PBE0-D3(BJ)/SMD//B3LYP-D4 with 12 explicit outer waters predicts that the anation of aqueous [HfF$_2$(H$_2$O)$_6$]²⁺ by F⁻ yielding [HfF$_3$(H$_2$O)$_5$]⁺ + H$_2$O (remark: the same calculation in ωB97M-V/SMD missed its lab check; the method's mean absolute error on like measurements is 2.2 log units) has a lg K for complex formation at 25 °C of 8.4.
r2SCAN-D4/SMD//B3LYP-D4 with no outer waters predicts that [Ni(H$_2$O)$_6$]²⁺ + C$_6$H$_5$O$_3$⁻ = [Ni(C$_6$H$_5$O$_3$)(H$_2$O)$_4$]⁺ + 2 H$_2$O (aqueous) (ligand, in any protonation state: maltolate) (remark: the same calculation in ωB97M-V/SMD missed its lab check; the method's mean absolute error on like measurements is 8.8 log units) has a lg K for complex formation at 25 °C of 16.2.
DLPNO-CCSD(T)/CBS//B3LYP-D4 plus ωB97M-V/SMD solvation with no outer waters gives the aqueous complexation reaction [In(H$_2$O)$_6$]³⁺ + SO$_4$²⁻ = [In(SO$_4$)(H$_2$O)$_5$]⁺ + H$_2$O (ligand, in any protonation state: sulfate) (remark: the same calculation in ωB97M-V/SMD missed its lab check; the method's mean absolute error on like measurements is 9.5 log units) a lg K for complex formation at 25 °C of 17.2.
ωB97M-V/C-PCM//B3LYP-D4 with no outer waters predicts that the formation of [Au(C$_2$H$_3$N$_3$)(H$_2$O)]⁺ from [Au(H$_2$O)$_2$]⁺ and C$_2$H$_3$N$_3$ in aqueous solution with release of H$_2$O (ligand, in any protonation state: 1,2,4-triazole) (remark: the same calculation in ωB97M-V/SMD missed its lab check) has a lg K for complex formation at 25 °C of 12.4.
ωB97M-V/SMD//B3LYP-D4 with 12 explicit outer waters plus a DLPNO-CCSD(T) correction found without them predicts that the reaction of [Ru(H$_2$O)$_6$]²⁺ with CH$_2$N$_5$⁻ in water to give [Ru(CH$_2$N$_5$)(H$_2$O)$_5$]⁺ and H$_2$O (ligand, in any protonation state: 5-aminotetrazolate) (remark: the same calculation in ωB97M-V/SMD missed its lab check; the method's mean absolute error on like measurements is 2.3 log units; a structure keeps a stray imaginary mode) has a lg K for complex formation at 25 °C of 10.4.
PBE0-D3(BJ)/SMD//B3LYP-D4 with 12 explicit outer waters predicts that the aqueous complexation reaction [Bi(H$_2$O)$_8$]3+ + C$_3$H$_4$N$_2$ = [Bi(C$_3$H$_4$N$_2$)(H$_2$O)$_7$]3+ + H$_2$O (ligand, in any protonation state: pyrazole) (remark: the same calculation in ωB97M-V/SMD missed its lab check; the method's mean absolute error on like measurements is 2.2 log units) has a lg K for complex formation at 25 °C of 2.6.
ωB97M-V/C-PCM//B3LYP-D4 with no outer waters predicts that the aqueous equilibrium [Fe(H2O)6]³⁺ + C6H5O3⁻ ⇌ [Fe(C6H5O3)(H2O)4]²⁺ + 2 H2O (ligand, in any protonation state: maltolate) (remark: the same calculation in ωB97M-V/SMD missed its lab check) has a lg K for complex formation at 25 °C of 40.4.
ωB97M-V/C-PCM//B3LYP-D4 with no outer waters predicts that [Cd(H$_2$O)$_7$]²⁺ + NO$_3$⁻ = [Cd(NO$_3$)(H$_2$O)$_5$]⁺ + 2 H$_2$O (aqueous) (ligand, in any protonation state: nitrate) (remark: the same calculation in ωB97M-V/SMD missed its lab check) has a lg K for complex formation at 25 °C of 5.2.
PBE0-D3(BJ)/SMD//B3LYP-D4 with no outer waters gives the formation of [Fe(C$_3$H$_2$O$_4$)(H$_2$O)$_4$]⁺ from [Fe(H$_2$O)$_6$]³⁺ and C$_3$H$_2$O$_4$²⁻ in aqueous solution with release of 2 H$_2$O (ligand, in any protonation state: malonate) (remark: the same calculation in ωB97M-V/SMD missed its lab check; the method's mean absolute error on like measurements is 8.8 log units) a lg K for complex formation at 25 °C of 29.0.
DLPNO-CCSD(T)/CBS//B3LYP-D4 plus ωB97M-V/SMD solvation with no outer waters predicts that the aqueous complexation reaction [Ga(H$_2$O)$_6$]³⁺ + CO$_3$²⁻ = [Ga(HCO$_3$)(OH)(H$_2$O)$_4$]⁺ + H$_2$O (ligand, in any protonation state: carbonate) (remark: the same calculation in ωB97M-V/SMD missed its lab check; the method's mean absolute error on like measurements is 9.5 log units) has a lg K for complex formation at 25 °C of 33.0.
ωB97M-V/SMD//B3LYP-D4 with 12 explicit outer waters gives [InF$_2$(H$_2$O)$_4$]⁺ + F⁻ ⇌ [InF$_3$(H$_2$O)$_3$] + H$_2$O in water (remark: this method missed its lab check; the method's mean absolute error on like measurements is 1.8 log units) a lg K for complex formation at 25 °C of 2.7 and a ΔG° of reaction at 25 °C of -15.3 kJ mol⁻¹.
ωB97M-V/SMD//B3LYP-D4 with no outer waters predicts that the reaction [Cr(H$_2$O)$_6$]³⁺ + C$_2$H$_4$NO$_2$⁻ ⇌ [Cr(C$_2$H$_4$NO$_2$)(H$_2$O)$_4$]²⁺ + 2 H$_2$O in aqueous solution (ligand, in any protonation state: glycinate) (remark: this method missed its lab check; the method's mean absolute error on like measurements is 8.1 log units) has a lg K for complex formation at 25 °C of 23.0 and a ΔG° of reaction at 25 °C of -131.1 kJ mol⁻¹.